First-principles data

| Formula | Space group | Functional | Result |
|---|---|---|---|
| Re₃OsN | P6̄m2, no. 187 | r2SCAN meta-GGA | E_f -0.07 eV atom⁻¹ |
| Pd15Tl3Bi2 | P4/mmm | r2SCAN meta-GGA | atomic volume 16.8 Å3/atom |
| Ta4Re3Pt | Im-3m | DFT (PBE) | magnetization M 0.00 μB/atom |
| Na₂MnBr₂Cl₂ | Cmmm, no. 65 | r2SCAN meta-GGA | calculated band-gap energy 3.33 eV |
| Cs₃MnCl₅ | P6₃/mcm, no. 193 | r2SCAN+rVV10 | highest magnetic moment on any atom 4.50 Bohr magnetons; net magnetization 0.00 T; energy of the lowest non-ferromagnetic order relative to the ferromagnetic state -6 meV per magnetic atom |
| LuScPdPt | F4̄3m, no. 216 | DFT (PBE) | density 11.27 g cm⁻³; formation energy ΔEcp relative to the most competing phases 20 meV atom⁻¹; cohesive energy (E_coh) 5.46 eV atom⁻¹; N(EF) 0.59 per eV per atom |
| Pb₂TeBr₂ | R3̄m, no. 166 | vdW-DF-cx | E_f -0.66 eV atom⁻¹ |
| PaOClF₂ | Pnma, no. 62 | r2SCAN+rVV10 | atomic volume 19.2 Å3/atom |
| Ca3SiN3 | R-3 | r2SCAN meta-GGA | E_f -1.26 eV atom⁻¹ |
| CaNiF₅ | C2/c, no. 15 | DFT (PBE) | highest magnetic moment on any atom 0.67 Bohr magnetons; net magnetization 0.00 T; energy of the lowest non-ferromagnetic order relative to the ferromagnetic state -93 meV per magnetic atom |
| ordered Ba₀.₅Sr₀.₅F₂ | P4/mmm, no. 123 | r2SCAN meta-GGA | density 4.64 g cm⁻³; formation energy ΔEcp relative to the most competing phases 16 meV atom⁻¹; cohesive energy (E_coh) 5.42 eV atom⁻¹ |
| LiZnBO₃ | P1̄, no. 2 | HSE06 hybrid DFT | calculated band-gap energy 5.67 eV |